Computed values

formula & system & method & remark & result \\
\hline
amorphous WO3 with an OH density of 4.1 nm⁻², as a model of native W oxide & reaction C2H5O* + H2 → EtOH + H* at a full inhibitor layer of ethanol (bound by EtOH + OH* → C2H5O* + H2O; 3.4 per nm²), 1.46 nm² supercell & r2SCAN+rVV10 & one patch of a glass that a learned potential made & length of the new H-W bond in the product 1.70 Å \\
a-InGaZnO4 slab with 6.9 surface OH per nm² & reaction O-H* + MoF6 → O-MoF5* + HF (with that O pulled off the surface in the product's settled form), 1.16 nm² supercell & r2SCAN+rVV10 & not checked against measurements; one patch of a glass that a learned potential made; the slab has a lower form & reaction energy (from the separated reactants to the separated products, with the surface annealed) -0.81 eV \\
bare Mo(110) surface & reaction [C6H6N]* + MoF6 → F* + [C6H6N]MoF5* at a full inhibitor layer of aniline (bound by aniline → C6H6N* + ½ H2; 2.6 per nm²), 1.54 nm² surface unit cell, gas-phase pressure of 10 Pa & transition-state theory on optB88-vdW//r2SCAN+rVV10 & not checked against measurements; each molecule is taken to wait as the bound ion; the adsorbed precursor is ionized, so this holds only at about one per cell; the product can fall back, so it assumes a further step that takes 1 s; with estimated vibrations & log10 of the net rate per site in s⁻¹, ignoring competing reactions (250 °C) -4.7; log10 of the net rate per site in s⁻¹, ignoring competing reactions (400 °C) -3.9; log10 of the net rate per site in s⁻¹, ignoring competing reactions (550 °C) -3.7 \\
methylated amorphous SiO2 with 2.8 × 10¹⁴ Si-CH3/cm² and 1.4 × 10¹⁴ OH/cm² (SiOCH model) & reaction O-H* + SiH(NMe2)3 → O-SiH(NMe2)2* + HNMe2 (SiH(NMe2)3 = tris(dimethylamino)silane), 1.45 nm² surface unit cell, gas-phase pressure of 10 Pa & transition-state theory on rev-vdW-DF2//r2SCAN+rVV10 & this method missed its lab check on sticking probabilities; one patch of a glass that a learned potential made; the slab may have a lower form & log10 of the reverse rate constant in s⁻¹ (250 °C) 1.7 \\
clean TiC(100) surface & tetrakis(dimethylamido)hafnium adsorbed on a full inhibitor layer of butanethiol (bound by BuSH → C4H9S* + H*; 2.5 per nm²), 1.21 nm² supercell & r2SCAN+rVV10 & not checked against measurements & molecular adsorption energy (negative if bound) -0.91 eV \\
amorphous Al2O3 with 7.2 OH per nm², carrying the product of O-H* + MoCp2H2 → O-MoH2(C5H5)* + CpH & reaction MoH2(C5H5)* + H2 → MoH3* + CpH, 1.11 nm² surface unit cell, gas-phase pressure of 10 Pa & transition-state theory on r2SCAN+rVV10 & not checked against measurements; a lower path may exist; a spin crossing wasn't calculated; one patch of a glass that a learned potential made; the slab has a lower form & Arrhenius activation energy of the reaction from the adsorbed state (250 °C) 1.32 eV; log10 of the prefactor of the reaction from the adsorbed state in s⁻¹ (250 °C) 9.9; log10 of the rate constant of the reaction from the adsorbed state in s⁻¹ (250 °C) -2.9; log10 of the reverse rate constant in s⁻¹ (250 °C) 6.3; log10 of the forward rate per site in s⁻¹, ignoring the reverse reaction (250 °C) -10.3 \\
hydroxylated monoclinic HfO2(-111), with 2.3 terminal OH and 2.3 bridging OH per nm² & reaction MoCl5 → MoCl4* + Cl* at a full inhibitor layer of aniline (bound by aniline + OH* → C6H6N* + H2O; 4.6 per nm²), 1.31 nm² cell & rev-vdW-DF2//r2SCAN+rVV10 & not checked against measurements; from a constrained structure, not a true saddle & transition-state energy (relative to the separated reactants) 5.62 eV; activation barrier (from the adsorbed state) 6.16 eV; shift of the transition-state energy by the inhibitor (inhibited less uninhibited surface, each at its best site) 8.09 eV \\
bare Cu(111) surface & reaction [C4H9S]* + HfCp(OMe)3 → OMe* + [C4H9S]Hf(C5H5)(OMe)2 (HfCp(OMe)3 = (cyclopentadienyl)trimethoxohafnium) at a full inhibitor layer of butanethiol (bound by BuSH → C4H9S* + ½ H2; 6.1 per nm²), less one molecule per cell,, 1.48 nm² surface unit cell, gas-phase pressure of 10 Pa & transition-state theory on optB88-vdW//r2SCAN+rVV10 & not checked against measurements; from a constrained structure, not a true saddle; with estimated vibrations & log10 of the net rate per site in s⁻¹, ignoring competing reactions (150 °C) -32.8; log10 of the net rate per site in s⁻¹, ignoring competing reactions (250 °C) -27.3; log10 of the net rate per site in s⁻¹, ignoring competing reactions (350 °C) -23.5 \\
bare Ru(0001) surface & reaction [C8H17S]* + Ru(tmm)(CO)3 → [C8H17S]Ru(tmm)(CO)2* + CO (Ru(tmm)(CO)3 = tricarbonyl(trimethylenemethane)ruthenium) at a full inhibitor layer of 1-octanethiol (bound by OctSH → C8H17S* + ½ H2; 5.7 per nm²), less one molecule per cell,, 1.57 nm² surface unit cell, gas-phase pressure of 10 Pa & transition-state theory on r2SCAN+rVV10 & not checked against measurements; from a constrained structure, not a true saddle; the reference layer relaxed to a lower form; the top may be a constrained point on the way into the layer; with estimated vibrations & log10 of the net rate per site in s⁻¹, ignoring competing reactions (150 °C) -13.5; log10 of the net rate per site in s⁻¹, ignoring competing reactions (250 °C) -11.3; log10 of the net rate per site in s⁻¹, ignoring competing reactions (350 °C) -9.7 \\
bare Rh(111) & MoO2Cl2 adsorbed on a full inhibitor layer of aniline (bound by aniline → C6H6N* + ½ H2; 3.0 per nm²), 0.99 nm² cell & optB88-vdW//r2SCAN+rVV10 & not checked against measurements; its electronic state is in doubt; r2SCAN+rVV10's magnetism here may be an artefact & molecular adsorption energy (negative if bound) -1.07 eV \\
F/NH-terminated amorphous Si3N4 (4.3 F nm⁻², 4.3 NH nm⁻²) & reaction N-H* + Ru(EtCp)2 → N-Ru(EtCp)* + EtCpH (Ru(EtCp)2 = bis(ethylcyclopentadienyl)ruthenium), 1.16 nm² supercell & r2SCAN+rVV10 & one patch of a glass that a learned potential made; the slab has a lower form & Bader charge of the reacting N atom at the transition state -2.05 e; Bader charge of the reacting H atom at the transition state 0.34 e; Bader charge of the reacting Ru atom at the transition state 0.78 e \\
bare W(110) surface & reaction LaCp3 → C15H14La* + H* (by C-H scission; LaCp3 = tris(cyclopentadienyl)lanthanum) at a full inhibitor layer of butanethiol (bound by BuSH → C4H9S* + ½ H2; 6.1 per nm²), 1.48 nm² surface unit cell, gas-phase pressure of 10 Pa & transition-state theory on r2SCAN+rVV10 & not checked against measurements; from a constrained structure, not a true saddle; the final products' energy is unknown; the inhibitors move aside, over an unknown barrier; with estimated vibrations & log10 of the net rate per site in s⁻¹, ignoring competing reactions (150 °C) -80.7; log10 of the net rate per site in s⁻¹, ignoring competing reactions (250 °C) -65.8; log10 of the net rate per site in s⁻¹, ignoring competing reactions (350 °C) -55.7 \\
clean TiN(100) surface & reaction Mo(CO)6 → Mo(CO)5* + CO* at a full inhibitor layer of thiophene (bound by thiophene → C4H3S* + ½ H2; 3.9 per nm²), less one molecule per cell,, 1.78 nm² surface unit cell, gas-phase pressure of 10 Pa & transition-state theory on optB88-vdW//r2SCAN+rVV10 & not checked against measurements; other bonds change too; the inhibitors move aside, over an unknown barrier; with estimated vibrations & log10 of the reverse rate constant in s⁻¹ (250 °C) 5.0 \\
bare Pt(111) surface & reaction [C4H10O3P]* + Ru(tmm)(CO)3 → [C4H10O3P]Ru(tmm)(CO)2* + CO (Ru(tmm)(CO)3 = tricarbonyl(trimethylenemethane)ruthenium) at a full inhibitor layer of butylphosphonic acid (bound by BuPO3H2 → PC4H10O3* + ½ H2; 4.8 per nm²), less one molecule per cell,, 1.67 nm² supercell & optB88-vdW//r2SCAN+rVV10 & not checked against measurements; from a constrained structure, not a true saddle; the reference layer relaxed to a lower form & transition-state energy (relative to the separated reactants) 0.96 eV; activation barrier (from the adsorbed state) 1.86 eV \\
OH-terminated a-MoO3 (4.1 OH/nm²) as a model for molybdenum native oxide & reaction [C2H5O]* + Ru(EtCp)2 → EtCp* + [C2H5O]Ru(EtCp) (Ru(EtCp)2 = bis(ethylcyclopentadienyl)ruthenium) at a full inhibitor layer of ethanol (bound by EtOH + OH* → C2H5O* + H2O; 3.4 per nm²), 1.46 nm² supercell & rev-vdW-DF2//r2SCAN+rVV10 & not checked against measurements; one patch of a glass that a learned potential made & reaction energy (from the separated reactants to the separated products) 2.27 eV \\
bare c-TaN(100) (distorted) & reaction [C2H3O2]* + Ta(NMe2)5 → NMe2* + [C2H3O2]Ta(NMe2)4* (Ta(NMe2)5 = pentakis(dimethylamido)tantalum) at a full inhibitor layer of acetic acid (bound by AcOH → C2H3O2* + ½ H2; 5.2 per nm²), 1.54 nm² supercell & rev-vdW-DF2//r2SCAN+rVV10 & not checked against measurements; a structure isn't fully relaxed; from a constrained structure, not a true saddle; the ideal slab's distortion is peculiar to this cell & transition-state energy (relative to the separated reactants) 3.94 eV \\
disordered RuO2 layer on Ru(0001), with 3.8 OH per nm² (a model of ruthenium's native oxide) & reaction Ru(EtCp)2 → Ru(EtCp)* + EtCp* (Ru(EtCp)2 = bis(ethylcyclopentadienyl)ruthenium), 1.57 nm² supercell & optB88-vdW//r2SCAN+rVV10 & r2SCAN+rVV10 missed its lab check on barriers; a lower path may exist; its electronic state is in doubt; one patch of a glass that a learned potential made; the saddle covers only part of the step & activation barrier (from the adsorbed state) 1.54 eV; transition-state energy (relative to the separated reactants) 0.23 eV \\
4H-SiC(0001) surface with each outermost Si atom capped by a single H & reaction Si-H* + MoF6 → Si-F* + MoHF5, 0.98 nm² supercell & r2SCAN+rVV10 & on the hexagonally stacked one of this polytype's two terraces & Si-F distance at the transition state (a bond that the reaction forms) 2.16 Å; Mo-H distance at the transition state (a bond that the reaction forms) 1.91 Å; Si-H distance at the transition state (a bond that the reaction breaks) 1.70 Å; Mo-F distance at the transition state (a bond that the reaction breaks) 2.03 Å; lower bound on the transition state's imaginary frequency 196 cm-1; zero-point correction to the transition-state energy (relative to the separated reactants) 0.00 eV \\
hexagonal La2O3(0001) surface with a hydroxyl density of 10.0 OH/nm² & reaction [C4H9S]* + MoCl5 → Cl* + [C4H9S]MoCl4 at a full inhibitor layer of butanethiol (bound by BuSH + OH* → C4H9S* + H2O; 5.8 per nm²), 1.20 nm² supercell & HSE06-D3(BJ)//r2SCAN+rVV10 & not checked against measurements; its electronic state is in doubt; other bonds change too; the slab has a lower form; the surface has many forms, and lower ones may exist & reaction energy (from the separated reactants to the adsorbed products) -1.57 eV \\
wurtzite CoO(0001) with 5.7 bridging OH per nm² (a model of cobalt's native oxide) & bis(cyclopentadienyl)dimethylhafnium adsorbed, 1.40 nm² cell & transition-state theory on optB88-vdW//r2SCAN+rVV10 & not checked against measurements; this method nearly closes the oxide's gap & Arrhenius activation energy of molecular desorption (250 °C) 0.76 eV; log10 of the rate constant of molecular desorption in s⁻¹ (150 °C) 8.5; log10 of the rate constant of molecular desorption in s⁻¹ (250 °C) 10.2; log10 of the rate constant of molecular desorption in s⁻¹ (350 °C) 11.4; log10 of the rate constant of molecular desorption in s⁻¹ (450 °C) 12.2 \\
Si0.5Ge0.5(100)(2×1) at 1 ML H coverage (one H on each dimer atom) & reaction Si-H* + MoO2Cl2 → Si-(MoO2Cl2·H)*, 1.22 nm² surface unit cell, gas-phase pressure of 10 Pa & transition-state theory on HSE06-D3(BJ)//r2SCAN+rVV10 & r2SCAN+rVV10 missed its lab check on sticking probabilities; one random arrangement of the alloy; the product can fall back, so it assumes a further step that takes 1 s; with estimated vibrations & log10 of the net rate per site in s⁻¹, ignoring competing reactions (150 °C) -3.9; log10 of the net rate per site in s⁻¹, ignoring competing reactions (250 °C) -5.8; log10 of the net rate per site in s⁻¹, ignoring competing reactions (350 °C) -7.0; log10 of the net rate per site in s⁻¹, ignoring competing reactions (450 °C) -7.9 \\
Cu2O(100) with 5.6 bridging OH per nm² (a model of copper's native oxide), carrying the product of O-H* + Ru(EtCp)(dmpd) → O-Ru(EtCp)* + Hdmpd & reaction Ru(EtCp)* + H2 → RuH(EtCp)* + H* (with that H on an atom that held the fragment), 1.43 nm² surface unit cell, gas-phase pressure of 10 Pa & transition-state theory on optB88-vdW//r2SCAN+rVV10 & not checked against measurements; the precursor's own reaction is doubtful & Arrhenius activation energy of the reaction from the adsorbed state (250 °C) 1.01 eV; log10 of the rate constant of the reaction from the adsorbed state in s⁻¹ (250 °C) 1.1; log10 of the reverse rate constant in s⁻¹ (250 °C) 4.8; log10 of the forward rate per site in s⁻¹, ignoring the reverse reaction (250 °C) -6.5 \\
GaN(0001), with OH on three in four of the top Ga atoms and H2O on the rest & reaction O-H* + MoO2Cl2 → O-MoO2Cl* + HCl, 1.05 nm² cell, gas at 10 Pa & transition-state theory on HSE06-D3(BJ)//r2SCAN+rVV10 & r2SCAN+rVV10 missed its lab check on sticking probabilities; a lower path may exist; includes a rearrangement of the surface; other bonds change too; the polar slab has an unscreened field; the slab has a lower form & Arrhenius activation energy of the reaction from the adsorbed state (250 °C) 0.98 eV; log10 of the rate constant of the reaction from the adsorbed state in s⁻¹ (250 °C) 3.2 \\
hydroxylated m-ZrO2(-111) surface (4.5 bridging OH/nm²) & reaction O-[C5H13O2Si]* + MoCl5 → O-MoCl4* + [C5H13O2Si]Cl* at a full inhibitor layer of trimethoxy(propyl)silane (bound by Si(nPr)(OMe)3 + H* → SiC5H13O2* + CH4O; 2.3 per nm²), less one molecule per cell,, 1.33 nm² surface unit cell, gas-phase pressure of 10 Pa & transition-state theory on HSE06-D3(BJ)//r2SCAN+rVV10 & not checked against measurements; an unconfirmed saddle; other bonds change too; with estimated vibrations & log10 of the rate constant of the reaction from the adsorbed state in s⁻¹ (400 °C) 6.4 \\